Computed values

formula  space group  system  theory  result
MoSe2  -  sheet, -1% biaxial strain in its plane  RPBE  E<sub>strain</sub> 2.647 meV per atom; mean in-plane 2D stress (positive = tensile) -1.319 N/m
AgCuO  No. 67  -  GGA-PBEsol  a 5.931 Å; density ρ 7.086 g/cm3; average distance from each atom to its closest neighbor 1.907 Å; smallest first-neighbour distance of oxygen 1.810 Å; largest O–ligand distance in the first coordination shell 1.810 Å